Calculated properties

## Er₃CuSiS₇ [No. 173]
r2SCAN results
highest piezoelectric coupling k² for thickness-longitudinal vibration: 21.1 %
highest longitudinal piezoelectric charge constant: 45.9 pC/N
highest longitudinal piezoelectric stress constant: 1.76 C/m²
maximum e31,f: 1.67 C/m²
g33,max: 193.8 mV m/N
highest thin-film figure of merit for energy harvesting (e31,f²/ε): 15.2 GPa

## Li₂HgSeI₂ [No. 36]
G0W0@r2SCAN (with r2SCAN's spin-orbit coupling added) results
computed minimum direct band gap (G0W0+SOC): 4.53 eV
computed minimum direct gap minus fundamental gap from G0W0 with spin-orbit coupling: 0.00 eV

## BaCuGa intermetallic [No. 187]
r2SCAN results
mass per unit volume: 5.59 g/cm³
atomization energy per atom: 3.15 eV/atom
density of states at the Fermi energy: 0.643 per eV per atom

## Ni3In2Se2 [R-3m], compare: mixture
PBE results
DFT-PBE atomic volume: 17.67 Å^3/atom
GGA-PBE formation energy E_form: -0.315 eV/atom

## SrMgHg₂ intermetallic [No. 225]
r2SCAN, for the best-conducting or the mean polarisation results
lowest plasmon energy (best-conducting or mean polarization): 7.21 eV

## Y₃Ag₃Hg₂ intermetallic [No. 189]
r2SCAN+rVV10 results
V/N: 23.4 Å^3/atom

## cesium sodium arsenide Cs₃Na₃As₂ [No. 166]
G0W0 with spin-orbit coupling results
computed bandgap energy: 1.09 eV

## barium palladium germanide Ba₂Pd₃Ge₅ [No. 72]
PBEsol, quasi-harmonic to first order results
orientationally averaged linear TEC α at room temperature (GGA-PBEsol): 16.3 ppm/K
mean linear CTE (300–1000 K, PBEsol): 16.8 ppm/K
Grüneisen γ (PBEsol, 300 K): 1.96
(∂P/∂T)_V at room temperature from PBEsol: 3.86 MPa/K